First-principles data

ordered Si0.5Ge0.5S2 [I-4, #82] by SCAN => electron effective mass 1.05 m_e
HgCd3S2Se2 [R3m] by DFT (r2SCAN) => theoretical smallest direct gap 0.483 eV
ClO4Sb2Y [P4/mmm, #123] by DFT (r2SCAN) => electron effective mass 0.29 m_e
IrPd7 [Fm-3m, #225] by vdW-DF2 => density of states within about 0.2 eV of the Fermi level 1.982 states/eV per atom, shear modulus (Hill average) 34.32 GPa, Young's modulus (Hill average) 94.55 GPa, elastic constant C11 151.3 GPa, elastic constant C12 117.1 GPa, elastic constant C44 54.49 GPa